A two-dimensional (2D) nanosheet of 2H-tungsten ditelluride (1 layer) was studied in GGA-PBE, where its electron effective mass equals 0.32 mₑ.
Within TPSS, ordered Hf₀.₂₅Zr₀.₂₅Ti₀.₅O₂ [P2] (remark: doubtful: it includes the strain energy of another functional's geometry) is found to have an E_form of -3.28 eV per atom.
Au_Ge in Bi₂GeTe₄ [R3m] (1 in 4) was studied in rev-vdW-DF2 (remark: doubtful: it includes the strain energy of another functional's geometry), where its ΔE_sub equals 0.83 eV.
ordered Al₀.₇₅In₀.₂₅P₀.₅As₀.₅ [Pm] was studied in PET-OMat-S (machine-learned potential), where its atomic volume equals 23.4 Å^3/atom.
Within GGA-PBEsol, the CN₂Ti₃ (101̄0) surface [P3̄m1] (7.9 Å film) is found to have a density of states N(E) averaged over approximately E_F ± 0.2 eV of 0.411 states/eV per atom.
AlO₁₄Sc₂Si₄Y [C2] was studied in SevenNet-l3i5+D3(BJ) (machine-learned potential) (remark: doubtful: the cell and its end members may not have kept one structure), where its mixing energy relative to ScYSi₂O₇ and ScAlSi₂O₇ in the C2 structure equals 25.78 meV/atom.
Within GGA-PBEsol, the Cu₅Zn₂ (112̄0) surface [R3̄m] (5.3 Å film) is found to have a work function φ of 4.01 eV.
Within r²SCAN, O_N (site 6 of 6) in Hf₂N₆Nb₃Ti [P3m1] (16.7% O) is found to have a density of states N(E) averaged over approximately E_F ± 0.4 eV of 0.333 states/eV per atom.